DFT results

DD-r2SCAN gives a titanium substitutional on hafnium in baddeleyite-type HfO2 (N↑ − N↓ equivalent to 0 μB at q = 0 and 1 μB at q = -1) (remark: such values missed their lab check) a vertical emission energy for radiative electron capture at charge state 0 of 1.45 eV and an optical ionization energy (vertical) for electron detrapping from charge -1 of 3.58 eV.

DFT (r2SCAN) predicts that an iridium substitutional on silicon in beta-Si3N4 (No. 176) (N↑ − N↓ equivalent to 1 μB at q = 0 and 2 μB at q = -1) (remark: the spin is unsure; such energies were too low in their lab check) has a vertical emission energy for radiative electron capture at charge state 0 of 2.05 eV, an optical ionization energy (vertical) for electron detrapping from charge -1 of 3.42 eV, a vertical emission energy for radiative hole capture at charge state -1 of 1.57 eV and a vertical photoionization energy for hole emission from charge state 0 of 2.94 eV.

DFT (r2SCAN) predicts that a vacancy of O in monoclinic ZrO2 (P21/c) (on the O site with 3 Zr neighbours at a mean 2.09 Å, net spin 0 μB at charge +2 and 1 μB at charge +1) (remark: such energies were too low in their lab check) has a vertical emission energy for radiative electron capture at charge state +2 of 0.27 eV and an optical ionization energy (vertical) for electron detrapping from charge +1 of 2.36 eV.

DFT (r2SCAN) gives the hydrogen interstitial complexed with an arsenic substitutional on nitrogen in GaN (total magnetic moment 1 μB for q = 0 and 0 μB for q = -1, metastable configuration at q = 0) (remark: one charge is never the lowest (negative U); such energies were too low in their lab check) a vertical emission energy for radiative electron capture at charge state 0 of 0.52 eV, an optical ionization energy (vertical) for electron detrapping from charge -1 of 1.56 eV, a vertical emission energy for radiative hole capture at charge state -1 of 0.81 eV and a vertical photoionization energy for hole emission from charge state 0 of 1.85 eV.

DD-r2SCAN gives the nitrogen interstitial complexed with sulfur at a substitutional site in Si (N↑ − N↓ equivalent to 0 μB at q = +1 and 1 μB at q = 0) (remark: depends on the cell's size; such values missed their lab check) a vertical emission energy for radiative electron capture at charge state +1 of 0.08 eV, an optical ionization energy (vertical) for electron detrapping from charge 0 of 0.14 eV, a vertical emission energy for radiative hole capture at charge state 0 of 1.01 eV and a vertical photoionization energy for hole emission from charge state +1 of 1.07 eV.

DD-r2SCAN gives the hydrogen interstitial complexed with the hydrogen interstitial in 4H-SiC (N↑ − N↓ equivalent to 1 μB at q = -1 and 0 μB at q = -2) (remark: one charge is never the lowest (negative U); the pair isn't bound at some charges; such values missed their lab check) a vertical emission energy for radiative electron capture at charge state -1 of 1.03 eV, an optical ionization energy (vertical) for electron detrapping from charge -2 of 2.43 eV, a vertical emission energy for radiative hole capture at charge state -2 of 1.08 eV and a vertical photoionization energy for hole emission from charge state -1 of 2.47 eV.

DD-r2SCAN predicts that a phosphorus substitutional on oxygen in InGaZnO4 (No. 10) (cation-ordered structure, O site coordinated by 2 Ga + 2 Zn (mean distance 2.03 Å), total magnetic moment 1 μB for q = +2 and 0 μB for q = +1) (remark: one charge is never the lowest (negative U); such values missed their lab check) has a vertical emission energy for radiative electron capture at charge state +2 of 1.14 eV, an optical ionization energy (vertical) for electron detrapping from charge +1 of 3.23 eV, a vertical emission energy for radiative hole capture at charge state +1 of 0.85 eV and a vertical photoionization energy for hole emission from charge state +2 of 2.94 eV.

DD-r2SCAN gives a nickel substitutional on aluminum in AlN (N↑ − N↓ equivalent to 2 μB at q = +1 and 3 μB at q = 0) (remark: such values missed their lab check) a vertical emission energy for radiative electron capture at charge state +1 of 5.52 eV and a vertical photoionization energy for hole emission from charge state +1 of 1.12 eV.